We ran vdW-DF2 on the (11-20) surface of YZrCu2Ga2 [P-6m2] (8.5 Å film) (remark: doubtful: it includes the strain energy of another functional's geometry) and found that its E_surf is 1.25 J/m². We ran GGA-PBEsol on a neutral Mg vacancy in Mg2Y2Cu [C2/c] (30-atom cell, from the pure elements) and found that its formation energy is 1.37 eV.